{"formula": "elementary step AlH(CH3)F* + * → AlH(CH3)* + F* on RuAl(100) with Al termination", "xc": "RPBE//rev-vdW-DF2", "activation barrier from the adsorbed reactant [eV]": 0.97, "energy of the transition state relative to the gas-phase reactant [eV]": -0.81}
{"formula": "reaction Cu(dmap)2* → Cu(CH3N(CH3)CH2C(CH3)O)(dmap)* + H* on Al-terminated θ-CuAl2(001) precovered with 1.6 dmap per nm²", "case": "1.83 nm² cell, dmap: 1-dimethylamino-2-propoxide", "xc": "rev-vdW-DF2", "remark": "this method missed its lab check on clean surfaces' barriers; the layer rearranges into a higher form than its reference, and a lower one may exist", "activation barrier from the adsorbed reactant [eV]": 1.28, "energy of the transition state relative to the gas-phase reactant [eV]": -2.12}
{"formula": "MoCl2(ads) → MoCl(ads) + Cl(ads) on the Mo(321) surface", "xc": "r²SCAN+rVV10//rev-vdW-DF2", "remark": "the same calculation in rev-vdW-DF2 missed its lab check", "activation barrier from the adsorbed reactant [eV]": 0.12}
{"formula": "the reaction Ni(EtCp)2* → Ni(cyclo[C(CHCH3)CHCHCHCH])(EtCp)* + H* on Ni-terminated δ-Ni2Si(100) (axes b < a < c) precovered with 22.9 Ni per nm²", "case": "1.57 nm² cell", "xc": "rev-vdW-DF2", "remark": "this method missed its lab check on clean surfaces' barriers", "activation barrier from the adsorbed reactant [eV]": 0.20, "energy of the transition state relative to the gas-phase reactant [eV]": -2.27, "energy of the transition state less that on the clean surface, both relative to the gas [eV]": -0.78}
{"formula": "elementary step BH2N(C(CH3)(NCH3))(CH3)* → BHN(C(CH3)(NCH3))(CH3)* + H* on the (111) surface of rhodium", "xc": "r²SCAN+rVV10//rev-vdW-DF2", "remark": "the same calculation in rev-vdW-DF2 missed its lab check; the slab's lower magnetic state isn't used", "activation barrier from the adsorbed reactant [eV]": 0.04, "energy of the transition state relative to the gas-phase reactant [eV]": -3.37}
{"formula": "CH3OH(ads) → CH2OH(ads) + H(ads) on the Ru(0001) surface", "xc": "r²SCAN+rVV10//rev-vdW-DF2", "remark": "the same calculation in rev-vdW-DF2 missed its lab check", "activation barrier from the adsorbed reactant [eV]": 0.64, "energy of the transition state relative to the gas-phase reactant [eV]": -0.27}
{"formula": "the reaction CH3NH* → CH2NH* + H* on Al-terminated Al3Ti(110)", "xc": "optB88-vdW//rev-vdW-DF2", "remark": "the same calculation in rev-vdW-DF2 missed its lab check", "activation barrier from the adsorbed reactant [eV]": 1.50}
{"formula": "SiF₂I₂* dissociation into SiFI₂* and F* on the Si-terminated C49-TiSi₂(021) surface (a < c < b)", "xc": "optB88-vdW//rev-vdW-DF2", "remark": "the same calculation in rev-vdW-DF2 missed its lab check; the path may rise further; only an estimate, as no saddle converged", "activation barrier from the adsorbed reactant [eV]": 0.60, "energy of the transition state relative to the gas-phase reactant [eV]": 0.05}